Computed values

rVV10 predicts that W2SeTe3 [Cm] has a formation energy from the elements of -0.08 eV/atom.
r²SCAN predicts that Cs3Cl2Br [P-3m1] has a formation energy from the elements of -2.19 eV/atom.
optB86b-vdW predicts that Au4Al3 [I4/mmm] (remark: doubtful: it includes the strain energy of another functional's geometry) has a formation energy from the elements of -0.37 eV/atom.
GGA-PBEsol predicts that Ti3Pd3GeSi2 [Imm2] has a formation energy from the elements of -0.69 eV/atom.
GGA-PBEsol predicts that La3YBi4 [Cmmm] has a formation energy from the elements of -1.03 eV/atom.
AM05 predicts that NaLiBeGeSe4 [I-4] has a formation energy from the elements of -0.75 eV/atom.
rev-vdW-DF2 gives Sc4Pd2Al [R-3m] (remark: doubtful: it includes the strain energy of another functional's geometry) a formation energy from the elements of -0.59 eV/atom.
PET-OMAD-S+D3(BJ) (machine-learned potential) gives Hf2ZrTiSe8 [C2/m] a formation energy from the elements of -1.25 eV/atom.
GGA-PBEsol predicts that KAlSeS [C2] has a formation energy from the elements of -1.19 eV/atom.
r2SCAN+SOC predicts that Cs2CaZn2Se4 [C2/m] has a formation energy from the elements of -1.41 eV/atom.
r²SCAN gives MgCd4Zn3S8 [Cm] a formation energy from the elements of -0.97 eV/atom.
HSE06 predicts that VGa3 [I4/mmm] (remark: doubtful: it includes the strain energy of another functional's geometry) has a formation energy from the elements of -0.23 eV/atom.